Calculated properties

Q: What does HSE give for O-site N with added F close to the a-SiO2/a-InGaZnO4 interface (3.0 angstroms inside the InGaZnO4 (amorphous) from interface 1) (remark: one site in one model; includes a wider rearrangement of the stack; not checked against measurements)?
A: The binding energy (positive if bound) relative to a free F atom (charge 0 before and after) is 3.27 eV.

Task: estimate the r2SCAN-D4//ωB97X-D3(BJ) result for the gas-phase abstraction Ir(EtCp)(CO)2 + CH3 → Ir(cyclo[C(CHCH3)CHCHCHCH])(CO)2 + CH4 (remark: the same calculation in ωB97M-V missed its lab check on transition metals' reaction enthalpies).
Answer: reaction enthalpy at 298 K -75.0 kJ/mol

Task: estimate the DD-r2SCAN result for vanadium (V, which isn't a vacancy) on Al's site in alpha-Al2O3 in R-3c (in its lowest form at each charge) (remark: not checked against measurements).
Answer: relaxation volume (charge +1, Fermi level at the valence band top) 3.0 Å³ and relaxation volume (charge +1, Fermi level at the conduction band bottom) 11.1 Å³

Task: estimate the r2SCAN on a learned potential's geometries result for a single F atom inserted into amorphous Hf41Si11N48 (ensemble average over cells) (remark: a learned potential made the glass; too high, as those sites weren't relaxed in DFT).
Answer: median energy of its other sites above the most stable 2.17 eV

Task: estimate the HSE result for Li on Zn's site next to a vacancy of O in wurtzite ZnO in P63mc (charge 0, spin 1/2, about Cs symmetry, nucleus: O with 4 Zn at 1.94 to 2.00 Å, 3.22 Å from the atom with the most spin, mean of 2 alike) (remark: this charge is never the stable one).
Answer: principal ¹⁷O hyperfine value (smallest in size) -19.8 MHz, principal ¹⁷O hyperfine value (middle in size) -19.9 MHz, principal ¹⁷O hyperfine value (largest in size) -34.9 MHz and core-polarization part of the isotropic ¹⁷O hyperfine coupling 3.76 MHz

Task: estimate the TASK on r2SCAN geometries result for MgZnO2 (Pmc21) with Ce on 3.12% of the Mg sites (6.6×10²⁰ cm⁻³) (ordered alloy, periodic array of neutral dopants, at the undoped r2SCAN lattice, no spin-orbit coupling) (remark: the same calculation in HSE06 missed its lab check).
Answer: calculated change in the band gap on doping (between the host-like band edges) -0.055 eV

Q: What does HSE06-D3(BJ)//r2SCAN+rVV10 give for the etch step *HfCl + HCl(g) → *HfCl-Cl + H (on 1 O), where Cl is shared with Hf (HCl splitting its H-Cl bond; once the site has reacted with 1 HCl) on bare monoclinic HfO2(001) (1.06 nm² cell) (remark: not checked against measurements; other bonds change too; the surface is metastable, as it has a lower form)?
A: The energy of the same dissociation (from the separated reactants to its lowest product found, which may be bonded otherwise than in the equation) is -1.55 eV.

Q: What does HSE06 on r2SCAN geometries give for an O atom (bonded to 2 Ga and 1 Zn at 1.84 to 1.91 Å) in amorphous Ga-Zn oxide (Ga:Zn = 1:1) (defect-free, quenched sample 5) (remark: such values missed their lab check; a learned potential made the glass)?
A: The quadrupole coupling C_Q of ¹⁷O is 6.12 MHz.

Q: What does optB88-vdW//rev-vdW-DF2 give for MoBr4 adsorbed on Mo(110) already carrying 10.7 O adatoms per square nanometre (lateral cell area: 1.12 nm²) (remark: the same calculation in rev-vdW-DF2 missed its lab check on clean surfaces; a bond is so stretched that an adsorbate may be little more than its pieces; the layer rearranges into a higher form than its reference, and a lower one may exist; it may split as it lands; an adsorbed state may be short-lived; the layer has a lower arrangement that the search missed)?
A: The change in adsorption energy from the clean surface (positive if weaker) is 3.31 eV.

Q: What does LDA + Kubo-Greenwood on PBEsol geometries give for Co35Mo65 (amorphous) (melt-quench structure, FM start, frozen ions, spin-up and spin-down conductivities added) (remark: the same calculation in PBEsol missed its lab check on glasses; spin mixing could raise it; a learned potential made the glass)?
A: The residual resistivity is 102 μΩ cm.

Q: What does HSE06-D3(BJ) on r2SCAN+rVV10 geometries give for one S atom on suspended monolayer hexagonal BN with a 21.8° tilt boundary composed of pentagon and heptagon rings that has B–B bonds (where it lands from above, the relaxed defect's two sides differing and one being called the upper) (remark: bonds of the sheet break open; the gap may be that of the cell's other boundary)?
A: The calculated gap between the filled and empty levels at Γ (in a periodic sheet of 96 atoms) is 3.92 eV.

Q: What does BEEF-vdW on rev-vdW-DF2 geometries give for an ordered monolayer of the sulfonic acid C12H26O3S (R-SO3H → RSO3* + ½ H2, R = dodecyl) on unmodified platinum (111) (grafting density 4.28 molecules/nm², 2 per simulation cell) (remark: not checked against measurements; includes a rearrangement of the surface)?
A: The reaction energy per molecule (from the uncoated surface and the gas, negative if favourable) is -0.73 eV.

Task: estimate the r2SCAN+rVV10 result for polar orthorhombic (Pca21) Hf0.5Zr0.5O2 with Sc on 3.12% of the cation sites and F on 1.56% of the anion sites (stress-free, one quasi-random Zr16Hf15ScO63F cell, uniform polarization reversal with oxygen crossing the cation planes, through Pbcm) (remark: not checked against measurements).
Answer: switching barrier 143.5 meV per formula unit, energy of the reversed state relative to the start, with the dopants left in place 0.5 meV per formula unit and spontaneous polarization (half the charge switched along c) 66.4 μC/cm²

Q: What does r2SCAN+rVV10 give for initially clean Cu2O(111) with 0.8 adsorbed HCl molecules per nm² (A = 1.24 nm² per surface cell) (remark: a rebuilt layer, which a real surface needn't reach; its electronic state is in doubt)?
A: The number of broken back bonds in the cell is 17.

Task: estimate the r²SCAN result for a Ga atom (bonded to 5 O; 2.58 Å from the defect) at interstitial H (charge +1; as a hydroxyl; nearest metals Ga at 2.4 Å, Ga at 2.6 Å, Ga at 2.9 Å, Ga at 2.9 Å and In at 3.1 Å) in amorphous oxide of In and Ga in the atomic ratio 1:5 (remark: such values missed their lab check; a learned potential made the glass; includes a lasting rearrangement of the glass).
Answer: quadrupole coupling C_Q of ⁷¹Ga 21.7 MHz and field-gradient asymmetry η 0.31

Task: estimate the r²SCAN result for N on O's site next to Si on Y's site in cubic Y2O3 in Ia-3 (charge -2, on the Y site with 6 O at 2.25 to 2.33 Å) (remark: such values missed their lab check, which had only other elements).
Answer: initial-state Y 3d binding-energy shift from the perfect crystal (one atom 3.0 Å from the defect's centre, the lower in value of 2 sorts there) -0.77 eV, initial-state Y 3d binding-energy shift from the perfect crystal (one atom 3.0 Å from the defect's centre, the higher in value of 2 sorts there) -0.71 eV, initial-state Y 3d binding-energy shift from the perfect crystal (one atom 3.3 Å from the defect's centre) -0.56 eV, initial-state Y 3d binding-energy shift from the perfect crystal (one atom 3.5 Å from the defect's centre) -0.54 eV, initial-state Y 3d binding-energy shift from the perfect crystal (one atom 3.6 Å from the defect's centre) -0.25 eV and initial-state Y 3d binding-energy shift from the perfect crystal (one atom 4.0 Å from the defect's centre) -0.90 eV

Q: What does DD-PBE0 on r2SCAN geometries give for amorphous ZrO2 with one added Ir atom (in charge state +2, EF = (E_VBM + E_CBM)/2, averaged over the most favourable site per cell) (remark: not checked against measurements; a learned potential made the glass)?
A: The solution energy (against a free Ir atom) is -4.37 eV.

Q: What does HSE give for a Be interstitial (Be_i) in diamond cubic Si (charge +1, spin 1/2, about D3d symmetry, nucleus: Si with 1 Be at 2.30 Å and 4 Si at 2.35 to 2.43 Å, 2.3 Å from the atom with the most spin, mean of 6 alike)?
A: The net spin on the atom (in its Voronoi cell) is 0.024 electrons, the net s spin on the atom (in its PAW sphere) is -0.001 electrons and the net d spin on the atom (in its PAW sphere) is 0.005 electrons.

Task: estimate the r2SCAN+rVV10 result for a surface Ta atom (bonded to 2 H and 10 Ta, and to Si of the adsorbate; 0.2 Å above the adsorbate-free surface's top heavy atom) beside the adsorbed product of the step SiH4 → SiH3* + H* on Ta(110) (clean surface) (surface concentration Γ = 0.81 nm⁻²) (remark: the product may have lower forms).
Answer: shortest bond length Ta-H 1.91 Å, longest bond length Ta-H 1.99 Å, shortest bond length Ta-Ta 2.83 Å, longest bond length Ta-Ta 3.41 Å and bond length Ta-Si (to the adsorbate) 2.62 Å

Task: estimate the HSE result for near-interface Cu_In in an a-HfO2/a-In3GaZn2O8 stack (0.6 Å from interface 2 in a-In3GaZn2O8, coordinated by 6 O) (remark: one site in one model; includes a wider rearrangement of the stack; involves a charge at which the stack's own anions bond to each other; a broken-symmetry spin state).
Answer: transition level above valence band of amorphous In3GaZn2O8 (+2/+1) 1.05 eV, transition level below conduction band of amorphous In3GaZn2O8 (+2/+1) 1.22 eV, transition level above valence band of amorphous HfO2 (+2/+1) 1.04 eV and transition level below conduction band of amorphous HfO2 (+2/+1) 4.52 eV

Task: estimate the r2SCAN on HSE06 geometries result for a pair made of a Mg dopant on a B site and a Si dopant on a B site (MgB–SiB) in h-BN (at the measured lattice, charge +1, spin 1/2, about C1 symmetry, nucleus: N with 1 B at 1.39 Å, 1 Si at 1.63 Å and 1 Mg at 1.97 Å, 2.6 Å from the atom with the most spin).
Answer: quadrupole coupling eQVzz/h of ¹⁴N -1.24 MHz and net spin on the atom (in its Voronoi cell) 0.122 electrons

Q: What does RPBE//rev-vdW-DF2 give for the reaction Si2H6* → 2 SiH3* on Co/Si-terminated CoSi(100) precovered with 3.2 Me-amd per nm² (1.56 nm² cell, Me-amd: N,N'-dimethylacetamidinate) (remark: it may split as it lands; the layer has a lower arrangement that the search missed; the saddle has no imaginary mode on a rigid slab; the reactant is unbound in this method, so this means little)?
A: The activation barrier from the adsorbed reactant is 0.40 eV.

Task: estimate the rev-vdW-DF2 with HSE06 band edges result for a Na interstitial (Na_i) in Dy2O3 in Ia-3 (chemical potentials referenced to the elemental phases) (remark: a lower state may be missing; the guest's 4f shell is frozen; not checked against measurements).
Answer: formation energy with Fermi level in mid gap 0.54 eV

Task: estimate the r²SCAN result for an O atom (bonded to 3 In and 1 Ga; 2.91 Å from the defect) at an O vacancy holding one H (charge +1; as H on metal; the missing O was bonded to 2 In and 2 Ga; nearest metals Ga at 1.9 Å, In at 2.3 Å, Ga at 2.4 Å, In at 2.5 Å and Ga at 3.4 Å) in amorphous In-Ga oxide (In:Ga = 3:1) (remark: such values missed their lab check; a learned potential made the glass; the structure isn't a minimum in HSE06; includes a lasting rearrangement of the glass; the sign means little, as η is near 1).
Answer: quadrupole coupling C_Q of ¹⁷O -2.90 MHz and field-gradient asymmetry η 0.93